Computed values

We ran MACE-MPA-0 (machine-learned potential) on rhombohedral Ta3Nb4Co6 (R-3m) (-1.5% biaxial strain in the (0001) plane) and found that its strain energy per atom is 7.969 meV per atom and its average in-plane normal stress (+ tensile, − compressive) is -5.965 GPa.

We ran r2SCAN meta-GGA on Ca2MoO5 (C2) (-1.5% biaxial strain in the (001) plane) and found that its strain energy per atom is 2.915 meV per atom and its average in-plane normal stress (+ tensile, − compressive) is -1.823 GPa.

When cubic Ti3Sn (Pm-3m) (+1.6% biaxial strain in the (001) plane) is calculated with SevenNet-0 (machine-learned potential), the strain energy per atom is 1.802 meV per atom and the average in-plane normal stress (+ tensile, − compressive) is 0.967 GPa.

We ran CHGNet 0.3.0 (machine-learned potential) on cubic Ta3VMn4Co8 (Pm-3m) (+0.5% biaxial strain in the (111) plane) and found that its strain energy per atom is 0.402 meV per atom and its average in-plane normal stress (+ tensile, − compressive) is 0.998 GPa.

When rhombohedral titanium nitride bromide (R-3m) (+1.5% biaxial strain in the (0001) plane, other dimensions held) is calculated with PET-OMat-S+D3(BJ) (machine-learned potential), the strain energy per atom is 4.671 meV per atom and the average in-plane normal stress (+ tensile, − compressive) is 2.999 GPa.

We ran MACE-MPA-0 (machine-learned potential) on hexagonal MnGa2Al6 (P-62m) (+1% uniaxial strain along [0001]) and found that its strain energy per atom is 0.214 meV per atom and its σ (uniaxial, tension positive) is 0.430 GPa.

When tetragonal Ru2NiAl2 (I4mm) (-2.4% uniaxial strain along [001]) is calculated with PET-OMat-S (machine-learned potential), the strain energy per atom is 3.498 meV per atom and the σ (uniaxial, tension positive) is -3.560 GPa.

When monoclinic CuZr (Cm) (-4.5% uniaxial strain along [001], other dimensions held) is calculated with MEAM (force field), the strain energy per atom is 24.12 meV per atom and the σ (uniaxial, tension positive) is -10.51 GPa.

When MgZn4O5 (Immm) (+2% biaxial strain in the (001) plane, other dimensions held) is calculated with r2SCAN meta-GGA, the strain energy per atom is 10.19 meV per atom and the average in-plane normal stress (+ tensile, − compressive) is 8.088 GPa.

When cubic lanthanum stannate (Fd-3m) (+0.75% shear strain between [001] and [110]) is calculated with r2SCAN meta-GGA, the strain energy per atom is 0.208 meV per atom and the τ is 0.681 GPa.

We ran PET-OMAD-S (machine-learned potential) on AgSnSb (P3m1) (+1% biaxial strain in the (0001) plane, other dimensions held) and found that its strain energy per atom is 1.875 meV per atom and its average in-plane normal stress (+ tensile, − compressive) is 1.199 GPa.

When Pb3Sn3S4Se2 (P3m1) (-2% uniaxial strain along [11-20]) is calculated with MACE-MPA-0 (machine-learned potential), the strain energy per atom is 1.423 meV per atom and the σ (uniaxial, tension positive) is -0.828 GPa.

When trigonal CsInBiH (P3m1) (+2% biaxial strain in the (0001) plane, other dimensions held) is calculated with MACE-MPA-0 (machine-learned potential), the strain energy per atom is 4.894 meV per atom and the average in-plane normal stress (+ tensile, − compressive) is 1.089 GPa.

We ran MACE-MPA-0 (machine-learned potential) on Mn3Zn11 (Immm) (-3% biaxial strain in the (001) plane) and found that its strain energy per atom is 13.57 meV per atom and its average in-plane normal stress (+ tensile, − compressive) is -5.163 GPa.

When beta-MoSi2 (P6222) (+1.6% biaxial strain in the (10-10) plane) is calculated with DFT (PBEsol), the strain energy per atom is 10.34 meV per atom and the average in-plane normal stress (+ tensile, − compressive) is 7.767 GPa.

We ran DFT (PBEsol) on monoclinic Ga3In3P2Sb4 (Cm) (+3% biaxial strain in the (001) plane, other dimensions held) and found that its strain energy per atom is 18.25 meV per atom and its average in-plane normal stress (+ tensile, − compressive) is 3.260 GPa.

We ran rev-vdW-DF2 on monoclinic ordered Zr0.5Ti0.5Te2 (P2/m) (+1.2% biaxial strain in the (100) plane) and found that its strain energy per atom is 1.938 meV per atom and its average in-plane normal stress (+ tensile, − compressive) is 1.002 GPa.

We ran MACE-MPA-0 (machine-learned potential) on orthorhombic Ta2Mn3Al (Cmmm) (+1.2% biaxial strain in the (001) plane) and found that its strain energy per atom is 4.528 meV per atom and its average in-plane normal stress (+ tensile, − compressive) is 4.301 GPa.

When tetragonal PuRh2Si2 (I4/mmm) (+2% biaxial strain in the (100) plane) is calculated with MACE-MPA-0 (machine-learned potential) (remark: not the ground state), the strain energy per atom is 8.211 meV per atom and the average in-plane normal stress (+ tensile, − compressive) is 3.803 GPa.

We ran PET-OMat-S (machine-learned potential) on rhombohedral Co4Al3Si (R3) (+1.8% shear strain between [1-100] and [0001]) and found that its strain energy per atom is 0.991 meV per atom and its τ is 1.507 GPa.

When MoB (I41/amd) (+3% uniaxial strain along [001], other dimensions held) is calculated with PET-OMat-S (machine-learned potential), the strain energy per atom is 12.77 meV per atom and the σ (uniaxial, tension positive) is 12.38 GPa.

We ran PET-MAD-S 1.6 (machine-learned potential) on orthorhombic Rh3Pt4 (Immm) (+1.2% uniaxial strain along [001]) and found that its strain energy per atom is 1.241 meV per atom and its σ (uniaxial, tension positive) is 2.245 GPa.

We ran r²SCAN+rVV10 on trigonal Ti2SnPtS8 (P3m1) (-1.6% biaxial strain in the (0001) plane) and found that its strain energy per atom is 6.544 meV per atom and its average in-plane normal stress (+ tensile, − compressive) is -3.150 GPa.

We ran PET-OMat-S (machine-learned potential) on cubic Mn3Sn (Fm-3m) (-4.5% uniaxial strain along [001], other dimensions held) (remark: not the ground state) and found that its strain energy per atom is 15.79 meV per atom and its σ (uniaxial, tension positive) is -8.882 GPa.